{"compound": "Ga2InTe3", "space_group": "#12", "method": "DD-r2SCANH with spin-orbit coupling", "energy by which the lowest direct gap exceeds the band gap with the DD-r2SCANH functional [eV]": 0.02}
{"compound": "alpha-Al2O3", "space_group": "R-3c", "method": "DD-r2SCANH", "energy by which the lowest direct gap exceeds the band gap with the DD-r2SCANH functional [eV]": 0.00}
{"compound": "melilite-type distrontium magnesium disilicate", "method": "DD-r2SCANH with spin-orbit coupling", "energy by which the lowest direct gap exceeds the band gap with the DD-r2SCANH functional [eV]": 0.31}
{"compound": "GaCd2CuTe4", "space_group": "#82", "method": "DD-r2SCANH with spin-orbit coupling", "energy by which the lowest direct gap exceeds the band gap with the DD-r2SCANH functional [eV]": 0.00}
{"compound": "ZnMg5N4", "space_group": "#59", "method": "DD-r2SCANH with spin-orbit coupling", "energy by which the lowest direct gap exceeds the band gap with the DD-r2SCANH functional [eV]": 0.07}
{"compound": "Sr2Ca2Bi2O", "space_group": "I4/mmm", "method": "DD-r2SCANH with spin-orbit coupling", "energy by which the lowest direct gap exceeds the band gap with the DD-r2SCANH functional [eV]": 0.13}
{"compound": "In3SbSe6", "space_group": "#2", "method": "DD-r2SCANH with spin-orbit coupling", "energy by which the lowest direct gap exceeds the band gap with the DD-r2SCANH functional [eV]": 0.22}
{"compound": "GeSi3O8", "space_group": "#154", "method": "DD-r2SCANH with spin-orbit coupling", "energy by which the lowest direct gap exceeds the band gap with the DD-r2SCANH functional [eV]": 0.06}
{"compound": "MgScAlO4", "space_group": "R3m", "method": "DD-r2SCANH", "energy by which the lowest direct gap exceeds the band gap with the DD-r2SCANH functional [eV]": 0.00}